{"formula": "MgHgI4", "sg": "P-4m2", "case": "+0.75% biaxial strain in the (001) plane", "xc": "HSE06@PBE", "computed smallest direct gap [eV]": 2.672}